Calculated properties

The (100) surface of K2Sr3Si8 in P-43m was studied in DFT (r2SCAN), where its ionisation energy equals 2.6 eV. The (101) surface plane of Mn(N2H4)(SO4) in Pccn, No. 56 was studied in DFT (r2SCAN), where its ionisation energy equals 5.7 eV. Nb2O3(10-11) in R-3, No. 148 was studied in DFT (r2SCAN), where its ionisation energy equals 4.6 eV. Within DFT (r2SCAN), Cs2TlGeTe4(001) in C2, No. 5 is found to have an ionisation energy of 4.0 eV. Within DFT (r2SCAN), Sr2NiN2(110) in I4/mmm, No. 139 is found to have an ionisation energy of 3.5 eV. Within r²SCAN+rVV10, Sr2AuBi(111) in Fm-3m, No. 225 is found to have an ionisation energy of 2.9 eV. Within DFT (r2SCAN), LiMnO2(010) in Pmmn, No. 59 is found to have an ionisation energy of 4.7 eV. Na2SrSn(011) in Pmmn, No. 59 was studied in DFT (r2SCAN), where its ionisation energy equals 2.4 eV. Within DFT (r2SCAN), Cu3Ti2TaO8(001) in C2, No. 5 is found to have an ionisation energy of 4.7 eV. Within r²SCAN+U, MnF3(01-12) in R-3, No. 148 is found to have an ionisation energy of 7.5 eV. Within DFT (r2SCAN), CsInCl3(111) in Fm-3m, No. 225 is found to have an ionisation energy of 5.1 eV. The (010) surface of Cs2BaTe2 in Ibam was studied in r²SCAN+rVV10, where its ionisation energy equals 4.1 eV. Within DFT (r2SCAN), Fe5B12N12S5(001) in C2/m, No. 12 is found to have an ionisation energy of 4.8 eV. Within r²SCAN+rVV10, Bi2Mg10Te7(010) in Imm2, No. 44 is found to have an ionisation energy of 5.2 eV. Within r²SCAN+rVV10, the (110) surface of clinoenstatite (MgSiO3) in P21/c is found to have an ionisation energy of 7.2 eV. Within DFT (r2SCAN), TcTe2O6(100) in Pmmn, No. 59 is found to have an ionisation energy of 3.8 eV. The (010) surface of BaSbTe3 in P21/c was studied in DFT (r2SCAN), where its ionisation energy equals 5.1 eV. Within DFT (r2SCAN), the (001) surface of Mg2CoO4 in P4122 is found to have an ionisation energy of 5.4 eV. Within r²SCAN+U, Na2Ni3Cl8(20-25) in R-3m, No. 166 is found to have an ionisation energy of 6.2 eV. Within DFT (r2SCAN), SrAg2O2(100) in I41/amd, No. 141 is found to have an ionisation energy of 4.2 eV. Within r²SCAN+rVV10, LiScTe2(0001) in P-3m1, No. 164 is found to have an ionisation energy of 3.4 eV. CaAg2S2(100) in I41/amd, No. 141 was studied in DFT (r2SCAN), where its ionisation energy equals 5.2 eV. Within DFT (r2SCAN), the (010) surface of Mg3GaN3 in Cc is found to have an ionisation energy of 3.6 eV. The (110) surface of Al2Si2O7 in C2/m was studied in DFT (r2SCAN), where its ionisation energy equals 8.2 eV. TeO2(101) in I-42d, No. 122 was studied in r²SCAN+rVV10, where its ionisation energy equals 5.2 eV. Within r²SCAN+rVV10, Zn4P2S(100) in P43212, No. 96 is found to have an ionisation energy of 4.7 eV. Within DFT (r2SCAN), YCuS2(101) in Pnma, No. 62 is found to have an ionisation energy of 5.0 eV. The (100) surface of rock-salt MnO in Fm-3m was studied in DFT (r2SCAN), where its ionisation energy equals 3.9 eV. Within DFT (r2SCAN), rosiaite-type MnSb2O6(0001) is found to have an ionisation energy of 5.9 eV. The (100) surface of Cs2Hg3Sn2 in I213 was studied in DFT (r2SCAN), where its ionisation energy equals 2.3 eV. Within DFT (r2SCAN), NaMgSb(001) in P4/nmm, No. 129 is found to have an ionisation energy of 3.2 eV. Bi2TeO6(131) in Cmce, No. 64 was studied in DFT (r2SCAN), where its ionisation energy equals 6.8 eV.